DFT results

With HSE06 on r2SCAN geometries, we obtain for Ni on Si's site at the Lomer edge dislocation in Si (space group Fd-3m) (Burgers vector 1/2⟨110⟩, line along ⟨110⟩, glide plane (001), core structure: 5/7 ring, one defect per 15.4 Å of line) (remark: the same calculation in r2SCAN missed its lab check; the crystal between the cell's cores is strongly sheared) a defect–dislocation binding energy at midgap E_F, q = 0 at the core and q = -1 in the bulk, positive for attraction of 1.17 eV, a dislocation binding energy of the defect with charge 0, positive if attractive of 1.17 eV and a dislocation binding energy of the defect with charge -1, positive if attractive of 1.15 eV.
With r2SCAN ΔSCF on r2SCAN+rVV10 geometries, we obtain for an O atom (in C9H24HfN3O3; bonded to 2 O) of the adsorbed product of the step O-Hf(NEtMe)3* + O3 → O-Hf(NEtMe)2(NMeCHMe-OOOH)* (earlier: Hf(NEtMe)4 binds at O-H and loses NEtMe as HNEtMe) on low-cristobalite SiO₂ (101) facet terminated by single silanols at 4.9/nm² (at a coverage of 0.61/nm²) (remark: its lab check passed, but had no case like this; the product may have lower forms; less sure, as electrons probably drifted into a level that the hole pulls down) an O 1s core-electron binding energy (CEBE) from the adsorbate-free substrate's vacuum level on a scale anchored to one measured line of 539.97 eV, an O 1s chemical shift referenced to the substrate's own O 1s line of 1.99 eV and a relaxation contribution to the O 1s chemical shift with respect to the substrate peak of -1.19 eV.
Calculations on an In atom (neighbours O at 2.08, 2.18, 2.23, 2.28 and 2.33 Å; nearest metal Zn at 3.03 Å; 2.13 Å from the defect) with the most spin in its sphere at an O vacancy (charge +1; the missing O was bonded to 2 In and 2 Zn; nearest metals Zn at 1.9 Å, In at 2.1 Å, In at 2.4 Å, Ga at 3.0 Å and Zn at 3.4 Å) in amorphous InGaZnO₄ with HSE06 on r2SCAN geometries (remark: not checked against measurements; a learned potential made the glass; it may ionize in a larger cell; this method's Ga and In couplings were 30 to 70% too small in two measured radicals; the isotropic part lacks core polarization; this form is never the stable one in HSE06) yield a ¹¹⁵In isotropic hyperfine coupling constant of 2066 MHz, an A_min(¹¹⁵In) (hyperfine principal value of smallest magnitude) of 1995 MHz, an A_mid(¹¹⁵In) (hyperfine principal value of intermediate magnitude) of 1997 MHz and a principal hyperfine parameter A_ii of ¹¹⁵In (largest in magnitude) of 2207 MHz.
Calculations on a Si dangling bond (backed by three Si, a centre of the Pb family) with added SH near the interface of SiO2 on Si(001) (model 3) (0.9 Å into the Si from interface 1) with r²SCAN (remark: one site in one model; this method missed its lab check) yield a S-H bond length, charge state 0 of 1.346 angstrom, an ω_e of the S-H stretch, charge state 0 of 2652 cm⁻¹, an anharmonic sulfur-hydrogen stretching wavenumber, charge 0 of 2556 cm⁻¹, a harmonic S-D stretching-mode wavenumber in the 0 charge state of 1904 cm⁻¹ and an anharmonic S-D stretch wavenumber at charge state 0 of 1854 cm⁻¹.
Calculations on the gas-phase reaction Sn(OEt)4 → SnH(OEt)3 + MeCHO with PBE0-D3(BJ) (remark: not checked against measurements) yield an enthalpy of activation at 298 K (one step) of 183.4 kJ/mol and an entropy of activation at 298 K and 1 bar (one step) of -8 J/(mol K).
With B3LYP-D4/C-PCM, we obtain for the first intermediate in the cleavage of the Si–Ge bond of the SiGe cluster model SiH(GeH₃)₂-GeH₃ by OH⁻ in water (3 further explicit waters, etchant at 1 mol/L, associative path; at this point: adduct) a d(Si–Ge) for the bond to the leaving group of 2.391 angstrom, a Si–O bond distance (new bond) of 1.822 angstrom and a new bond–leaving group bond angle of 93 °.
With TASK, we obtain for O-vacancy defect near the interface of an amorphous SiO₂ film on amorphous InGaZnO₄ (3.2 Å deep in the a-SiO₂ layer measured from interface 1, bonded to 2 Si) (remark: one site in one model; includes a wider rearrangement of the stack; not converged with the cell's size; the same calculation in HSE06 missed its lab check) a defect level (+2/0) above E_V of a-InGaZnO₄ of 1.72 eV.
Calculations on Ir diffusion by exchange with a vacancy in cubic Al₃Sc (space group Pm-3m, #221) (substitutional on the Al site, paired with V_Al) with optB86b-vdW on r2SCAN geometries (remark: not checked against measurements; activation energies built on it missed their lab check) yield a migration barrier in all three dimensions of 1.79 eV and a highest saddle-point energy for solute jumps, relative to the most stable solute–vacancy pair of 1.79 eV.
With harmonic transition-state theory on r2SCAN+rVV10//rev-vdW-DF2, we obtain for the reaction Al(CH3CH(CH2)CH3)2(acac)* → Al(CH3CH(CH2)CH3)(acac)* + CH3CH(CH2)CH3* on Al/Rh-terminated RhAl(110) (acac: acetylacetonate) (remark: the same calculation in rev-vdW-DF2 missed its lab check on barriers; only an estimate, as no saddle converged) a log10 of the forward rate coefficient in s⁻¹ at 200 °C of 8.8, a log10 of the forward rate coefficient in s⁻¹ at 300 °C of 9.4, a log10 of the forward rate coefficient in s⁻¹ at 400 °C of 9.8, a base-10 logarithm of the per-site reverse rate constant in s⁻¹ at 300 °C and unit coverages of 4.4 and a log10 of the reactive sticking coefficient at 300 °C of 0.0.
Calculations on AgAuCd2 (space group Fm-3m) (r2SCAN structure) with HSE (remark: the lattice has imaginary phonons at 295 K in one or more functionals) yield a ballistic conductance per unit area across the (001) plane of 0.784 ×10¹⁵ S/m², a ballistic conductance per unit area across the (110) plane of 0.766 ×10¹⁵ S/m² and a ballistic conductance per unit area across the (111) plane of 0.799 ×10¹⁵ S/m².
Calculations on Al on Ti's site in tetragonal SrTiO3 (space group I4/mcm) (charge +1, spin 1, about C1 symmetry, nucleus: Ti with 6 O at 1.84 to 2.14 Å, 2.14 Å from the atom with the most spin, mean of 2 alike) with r2SCAN on HSE06 geometries (remark: some of the distortion may be the host's own) yield a C_Q(⁴⁷Ti) of 11.2 MHz and a Voronoi atomic spin population ρ of -0.020 electrons.
Calculations on an adatom of Cl on free-standing monolayer phosphorene with rev-vdW-DF2 (remark: not checked against measurements) yield a binding energy of the free neutral atom to the sheet (positive if bound) of 1.81 eV.